Computed values

Crystal	Space group	Case	Functional	Electronic density of states near the Fermi level (within about 0.4 eV) [states/eV per atom]
PtZn3	No. 12	neutral platinum on the zinc site (site 3 of 3), 32-atom simulation cell	r²SCAN	0.299
SrCu2O3	No. 65	fluorine dopant on an oxygen site (3-fold site), sublattice concentration 1/18	AM05	0.326